Computed values

| Crystal | Space group | Case | Functional | Result |
|---|---|---|---|---|
| orthorhombic MoWC₂ | #25 | (1,1) superlattice | DFT (r2SCAN) | dimensionless electron–phonon coupling λel-ph 0.173; electronic mean free path at T = 300 K 22.16 nm |
| B1 barium selenide | - | pressurized to 3 GPa | GLLB-SC | average electron effective mass 0.40 m₀ |